tetragonal Al₃Ti (I4/mmm), V_Al–He complex, lowest-energy Al site, He coordinated by 4 Ti and 8 Al / r2SCAN / He vibrational energy ħω (lowest of three modes, frozen host lattice): 33 meV / ħω_2 of He in the frozen host (ω_1 ≤ ω_2 ≤ ω_3): 33 meV / energy of the highest of the three local vibrational modes of He in a frozen host lattice: 52 meV